Computed values

ωB97X-D3(BJ) gives the transition state of the gas-phase protolysis Hf(N(CH3)2)3Cp + N2H4 → Hf(N(CH3)2)2(NH2NH)Cp + HN(CH3)2 (S = 0 pathway) a H-N distance (forming bond) of 1.41 Å and a H-N Mayer bond order (forming bond) of 0.33.